First-principles data

r²SCAN ΔSCF predicts that the calcium-zirconium pair (Ca_{Hf}–Zr_{Hf}) in monoclinic hafnium oxide (charge -2, atom: O with 1 Zr at 1.96 Å, 1 Hf at 2.05 Å and 1 Ca at 2.21 Å, 2.0 Å from the defect) (remark: such values missed their lab check) has a core-level O 1s binding-energy shift (relative to the same site in the perfect crystal) of -1.00 eV, a core-level O 1s binding-energy shift (relative to the mean over O's sites in the perfect crystal) of -1.24 eV, an initial-state part of the O 1s shift (relative to the same site in the perfect crystal) of -0.95 eV and a final-state (screening) part of the O 1s shift (relative to the same site in the perfect crystal) of -0.05 eV.
HSE06-D3(BJ)//r²SCAN+rVV10 with a ωB97M-V cluster correction gives the reaction O-AlMe2* + glycol → O-AlMe(OCH2CH2OH)* + CH4 (co-reactant's ligand exchange; following O-H* + AlMe3 → O-AlMe2* + CH4; the grafted Al is bonded to one O and one OH of the surface) on (101) face of α-cristobalite (SiO₂) bearing 4.9 single silanols (≡Si–OH) per square nanometre (lateral cell size 1.63 nm²) (remark: not checked against measurements) a reaction energy (from the separated reactants to the separated products) of -1.62 eV, a reaction energy (from the separated reactants to the adsorbed products, before desorption) of -1.75 eV and a desorption energy of the gaseous product of 0.13 eV.